DFT results

harmonic transition-state theory on rev-vdW-DF2 gives the surface reaction cyclo[CCH₂CH₂CH(O)CHCH₂CH₂CH](ads) → cyclo[CCH(O)CH₂CH₂CCHCH₂CH₂](ads) + H(ads) on Ru(0001) (remark: this method missed its lab check on barriers) a log10 of the forward rate constant in s⁻¹ (200 °C) of 11.4, a log10 of the forward rate constant in s⁻¹ (300 °C) of 11.8, a log10 of the forward rate constant in s⁻¹ (400 °C) of 12.0 and a log10 of the backward rate constant in s⁻¹ (300 °C, per site at unit coverages) of 8.8. r2SCAN+rVV10 predicts that initially clean amorphous InGaZnO₄ with 3.4 adsorbed H atoms per nm² (surface unit cell of 1.16 nm²) (remark: a rebuilt layer, which a real surface needn't reach; from a provisional projection; one patch of a glass that a learned potential made) has a mean ICOHP of the intact back bonds to Ga, In before the modification (surface O bonded to 1 H of the added atoms) of -6.58 eV and a mean ICOHP of the intact back bonds to Ga, In after the modification (surface O bonded to 1 H of the added atoms) of -4.72 eV. RPBE//rev-vdW-DF2 predicts that Al(CH3)3F adsorbed on Al-terminated RuAl(100) precovered with 16.7 F per nm² (1.07 nm² cell) (remark: the same calculation in rev-vdW-DF2 missed its lab check on clean surfaces; the surface itself rearranges; an adsorbed state may be short-lived; the search may have missed a lower arrangement of the layer) has a formation energy (against Al(s), CH4(g), HF(g) and H2(g)) of 2.13 eV. rev-vdW-DF2 gives SiH₂I₂(ads) → SiH₂I(ads) + I(ads) on Si-terminated NiSi₂(111) a I-Si distance in the transition state (breaking bond) of 2.54 Å, a magnitude of the transition state's imaginary frequency (rigid slab) of 100 cm-1, a net Bader charge on the adsorbate in the transition state of -0.12 e and a zero-point correction to the forward barrier of -0.03 eV. harmonic transition-state theory on r2SCAN+rVV10//rev-vdW-DF2 gives the dissociation of adsorbed SiH₃ into adsorbed SiH₂ and H on Mo(321) (remark: the same calculation in rev-vdW-DF2 missed its lab check on barriers) a log10 of the forward rate constant in s⁻¹ (200 °C) of 12.8, a log10 of the forward rate constant in s⁻¹ (300 °C) of 12.9, a log10 of the forward rate constant in s⁻¹ (400 °C) of 13.0 and a log10 of the backward rate constant in s⁻¹ (300 °C, per site at unit coverages) of 7.7. ωB97M-V//ωB97X-D3(BJ) gives gaseous Rh(PF3)3 (name: tris(trifluorophosphine)rhodium) a change in the cation's energy on relaxing from the neutral's geometry of -1.04 eV and a change in the anion's energy on relaxing from the neutral's geometry of -0.87 eV. HSE06-D3//r2SCAN+rVV10 predicts that MeOH adsorbed on amorphous SiO2 with 4.1 OH per nm² (molecular adsorption, coverage 0.69 nm⁻²) (remark: the same calculation in r2SCAN+rVV10 missed its lab check; one small patch, and a learned potential made the glass; the surface is metastable, as it has a lower form) has an adsorption energy (negative if bound) of -0.89 eV. PBEsol ΔSCF on r2SCAN+rVV10 geometries predicts that a surface Al atom (bonded to 9 Al, and to C of the adsorbate; 0.1 Å above the adsorbate-free surface's top heavy atom) beside the adsorbed product of the step Mo(CO)6 → Mo(CO)5* + CO* on bare Al(111) (coverage 0.91 per nm²) (remark: its lab check passed, but had no case like this; the product may have lower forms) has a core-level Al 2p3/2 binding energy (from the Fermi level, calibrated to one measured line) of 72.91 eV and a core-level Al 2p3/2 binding-energy shift (relative to the substrate's own line) of 0.27 eV.